Crystal & Case & Functional & WF [eV] \\
\hline
HfAuN & (010) film, about 10 Å thick (on the ordered crystal's own axes) & DFT (r2SCAN) & 4.00 \\